First-principles data

Ga₅HfSc₄ (P4/mmm)
functional: r2SCAN
permittivity at 633 nm (ε1): 4.1
permittivity at 633 nm (ε2): 17

Ca₂Ge₄IrPd₃ (P4̄m2)
functional: r2SCAN
permittivity at 633 nm (ε1): -6.7
permittivity at 633 nm (ε2): 16

Cu₂La₂Mg₃ (C2/m)
functional: r2SCAN
permittivity at 633 nm (ε1): -9.1
permittivity at 633 nm (ε2): 21

Ac₂Ag₂In (Cmmm)
functional: r2SCAN
permittivity at 633 nm (ε1): -2.9
permittivity at 633 nm (ε2): 16

ytterbium oxide selenide (Yb₂O₂Se) (P3̄m1)
functional: r2SCAN
permittivity at 633 nm (ε1): 3.7
permittivity at 633 nm (ε2): 1.1

La2PtCu3As4 (P-4m2)
functional: r2SCAN
permittivity at 633 nm (ε1): 3.9
permittivity at 633 nm (ε2): 21

Cu5ZnAl2 (I4/mmm)
functional: r2SCAN
permittivity at 633 nm (ε1): -7.4
permittivity at 633 nm (ε2): 7.0

MnNiRhAl (F-43m)
functional: r2SCAN
permittivity at 633 nm (ε1): -1.4
permittivity at 633 nm (ε2): 16